Computed values

According to r2SCAN+rVV10, the reaction Si-O + H2O → Si-OH + H-O of one molecule with one Si-O bond in amorphous SiO2 with one OH group to six Si (modelled as Si36O75H6) (at one 1.62 Å bond picked as typical, with the attacked Si bonded to 4 O, and the leaving O to 2 Si at an angle of 142° to the bond) (remark: the glass is a bond-switching model) has a ZPVE contribution to the reactant-complex energy (w.r.t. the infinitely separated molecule and glass) of 0.10 eV, a zero-point correction to ETS, with the free gas and the empty glass as reference of 0.00 eV and a zero-point energy correction to the reaction energy (relative to the free gas and the empty glass) of 0.11 eV.

At the r2SCAN+rVV10 level, the reaction Si-CH3 + HBr → Si-Br + CH4 of one molecule with one Si-CH3 bond in OSG network (SiCOH) of composition Si27C18O45H54 with 1.5 silicon atoms per CH3 group (one bond selected for low ETS, r = 1.85 Å, θ(Si–C–X) = 110°/111°/112°, nearest neighbors of attacked Si: 3 O and 1 C, of leaving C: 3 H and 1 Si) (remark: the glass is a bond-switching model) shows a ZPVE contribution to the reactant-complex energy (w.r.t. the infinitely separated molecule and glass) of 0.05 eV, a zero-point correction to ETS, with the free gas and the empty glass as reference of 0.09 eV and a zero-point energy correction to the energy of reaction (from the gas-phase molecule and the empty glass, with the by-product released as free gas) of 0.08 eV.